MnP-type nickel monogermanide by r2SCAN → product of λ and the phonons' mean square energy 96 meV², logarithmic mean energy of the phonons that couple in r2SCAN, with any correction for spin-orbit coupling 17.8 meV
orthorhombic intermetallic TaPdPt2 in Pmmn by r2SCAN → product of λ and the phonons' mean square energy 67 meV², logarithmic mean energy of the phonons that couple in r2SCAN 14.0 meV
orthorhombic intermetallic LuZrCdTl5 in Pmmm by Eliashberg theory (on r2SCAN's linear response, with PBEsol's spin-orbit correction) → product of λ and the phonons' mean square energy 45 meV², logarithmic mean energy of the phonons that couple in r2SCAN, with any correction for spin-orbit coupling 7.5 meV
rhombohedral intermetallic Sc3Rh4Al in R-3m by r2SCAN → product of λ and the phonons' mean square energy 40 meV², logarithmic mean energy of the phonons that couple in r2SCAN, with any correction for spin-orbit coupling 18.8 meV